DFT results

[HSE06] Mo5 O16 Pa1 (space group P2): calculated least direct gap = 1.81 eV
[HSE06] RbAuBr2Cl2 (space group C2/c): calculated least direct gap = 2.49 eV, calculated band gap with spin-orbit coupling = 2.40 eV, calculated least direct gap with spin-orbit coupling = 2.48 eV
[HSE06] F1 La1 Mo1 O4 (space group C2/m): calculated least direct gap = 5.41 eV, calculated band gap with spin-orbit coupling = 5.32 eV
[HSE06] Cs1 F5 Pd1 Zn1 (space group Imma): calculated least direct gap = 3.02 eV, calculated band gap with spin-orbit coupling = 2.91 eV